Computed values

* V solute atom at a CSL interface of Cu(111) and Ru(0001), one solute atom per 0.72 nm², matched at 13:12 surface cells, rotated by 16.1°, Ru strained by -2.7% and -2.7%: DFT (r2SCAN) (remark: not checked against measurements; an idealized interface, with no sites tried inside the Ru; the conductor would break within itself first) surface segregation energy of the solute at the Ru fracture surface relative to a substitutional site in bulk Cu (negative = favorable) -0.56 eV
* Zr at the Cu/rock-salt TaN coincidence interface (Cu(111) ∥ TaN(111), Ta-terminated), one solute atom per 0.72 nm², matched at 13:9 surface cells, rotated by 13.9°, TaN strained by -2.3% and -2.3%: DFT (r2SCAN) (remark: not checked against measurements; an idealized interface, with no sites tried inside the TaN; the partner has distorted; the conductor would break within itself first) solute segregation energy to the free TaN fracture surface relative to a substitutional site in bulk Cu (negative if bound) -0.67 eV